Within r2SCAN, an O atom (bonded to 2 Ga and 2 Zn at 1.89 to 2.20 Å) in a-Ga-Zn-O (cation ratio Ga:Zn = 1:2) (pristine, quenched model 5) (remark: such values missed their lab check; a learned potential made the glass) is found to have a quadrupole coupling C_Q of ¹⁷O of 2.03 MHz and a field-gradient asymmetry η of 0.87.
An O atom (bonded to 3 In and 1 Ga at 1.93 to 2.49 Å) in amorphous In-Ga oxide (In:Ga = 2:1) (defect-free, quenched sample 4) was studied in HSE06 on r2SCAN geometries (remark: such values missed their lab check; a learned potential made the glass; the sign means little, as η is near 1), where its quadrupole coupling C_Q of ¹⁷O equals 4.06 MHz.
An O atom (bonded to 2 In and 2 Zn; 3.03 Å from the defect) at an O vacancy (charge 0; the missing O was bonded to 2 In and 1 Zn; nearest metals Zn at 1.3 Å, In at 2.1 Å, In at 2.2 Å, Ga at 2.9 Å and Ga at 3.0 Å) in amorphous In-Ga-Zn oxide (In:Ga:Zn = 2:1:3) was studied in HSE06 on r2SCAN geometries (remark: such values missed their lab check; a learned potential made the glass), where its quadrupole coupling C_Q of ¹⁷O equals 3.90 MHz.
Within LAK on r2SCAN geometries, an O atom (neighbours Zn at 1.90 Å (which has 4 O), Zn at 2.01 Å (4 O), Zn at 2.02 Å (4 O), In at 2.08 Å (5 O); 2.39 Å from the defect) at an O vacancy (charge +2; the missing O was bonded to 2 In and 2 Zn; nearest metals Zn at 2.1 Å, Zn at 2.5 Å, In at 2.5 Å, Zn at 2.9 Å and In at 2.9 Å) in a-In-Zn-O (cation ratio In:Zn = 1:3) (remark: such values missed their lab check; a learned potential made the glass; includes a lasting rearrangement of the glass) is found to have a quadrupole coupling C_Q of ¹⁷O of -1.99 MHz and a field-gradient asymmetry η of 0.24.
An O atom (bonded to 4 Zn; 3.29 Å from the defect) at an O vacancy holding one H (charge +1; as H on metal; the missing O was bonded to 1 In and 2 Zn; nearest metals Zn at 1.7 Å, Zn at 1.7 Å, Zn at 2.8 Å, In at 3.0 Å and In at 3.3 Å) in amorphous In-Ga-Zn-O (In:Ga:Zn = 1:1:4) was studied in r2SCAN (remark: such values missed their lab check; a learned potential made the glass; includes a lasting rearrangement of the glass), where its quadrupole coupling C_Q of ¹⁷O equals 2.57 MHz and its field-gradient asymmetry η equals 0.44.
Within LAK on r2SCAN geometries, an O atom (bonded to 2 Ga and 1 Zn; 2.92 Å from the defect) at an O vacancy (charge 0; the missing O was bonded to 1 Ga and 3 Zn; nearest metals Zn at 1.4 Å, Ga at 1.6 Å, Zn at 2.4 Å, Zn at 2.6 Å and Zn at 3.3 Å) in amorphous In-Ga-Zn-O (In:Ga:Zn = 1:3:6) (remark: such values missed their lab check; a learned potential made the glass; includes a lasting rearrangement of the glass) is found to have a quadrupole coupling C_Q of ¹⁷O of 5.37 MHz.
Within r2SCAN, an O atom (bonded to 2 Ga and 1 Zn; 2.48 Å from the defect) at an O vacancy holding one H (charge -1; as H on metal; the missing O was bonded to 2 Ga and 2 Zn; nearest metals Ga at 1.8 Å, Zn at 2.1 Å, Zn at 2.1 Å, Ga at 2.4 Å and Ga at 3.3 Å) in a-Ga-Zn-O (cation ratio Ga:Zn = 2:1) (remark: such values missed their lab check; a learned potential made the glass; metals trap two of the electrons; includes a lasting rearrangement of the glass) is found to have a quadrupole coupling C_Q of ¹⁷O of 5.43 MHz and a field-gradient asymmetry η of 0.35.
An O atom (bonded to 1 In and 2 Ga; 3.47 Å from the defect) at two interstitial H from a split H2 (charge 0; as one H on metal and a hydroxyl; the metals nearest to either H are Zn at 1.7 Å, Zn at 1.7 Å, Zn at 2.3 Å, Ga at 2.4 Å and Ga at 2.6 Å) in underdense amorphous InGaZnO$_4$ of density 5.53 g/cm³ was studied in r2SCAN (remark: such values missed their lab check; a learned potential made the glass), where its quadrupole coupling C_Q of ¹⁷O equals 5.15 MHz and its field-gradient asymmetry η equals 0.48.
Within HSE06 on r2SCAN geometries, an O atom (bonded to 2 Ga and 2 Zn; 4.00 Å from the defect) at interstitial H (charge +1; as a hydroxyl; nearest metals Zn at 2.4 Å, Zn at 2.5 Å, Zn at 2.5 Å, Ga at 3.0 Å and Zn at 3.0 Å) in a-Ga-Zn-O (cation ratio Ga:Zn = 1:1) (remark: such values missed their lab check; a learned potential made the glass) is found to have a quadrupole coupling C_Q of ¹⁷O of 1.44 MHz.
Within r2SCAN, an O atom (bonded to 2 Ga at 1.81 to 1.86 Å) in amorphous In-Ga-Zn-O (In:Ga:Zn = 1:2:1) (pristine, quenched model 8) (remark: such values missed their lab check; a learned potential made the glass) is found to have a quadrupole coupling C_Q of ¹⁷O of 4.79 MHz and a field-gradient asymmetry η of 0.63.
An O atom (bonded to 4 Ga; 2.95 Å from the defect) at interstitial H (charge -1; as H on metal; nearest metals Ga at 1.6 Å, Ga at 1.7 Å, Ga at 2.7 Å, Ga at 3.1 Å and Ga at 3.1 Å) in a-In-Ga-O (cation ratio In:Ga = 1:5) was studied in HSE06 on r2SCAN geometries (remark: such values missed their lab check; a learned potential made the glass; usually not the lowest form at this charge), where its quadrupole coupling C_Q of ¹⁷O equals -2.56 MHz.
An O atom (bonded to 2 In and 2 Zn at 2.05 to 2.15 Å) in a-In-Zn-O (cation ratio In:Zn = 2:1) (pristine, quenched model 4) was studied in HSE06 on r2SCAN geometries (remark: such values missed their lab check; a learned potential made the glass), where its quadrupole coupling C_Q of ¹⁷O equals -1.83 MHz.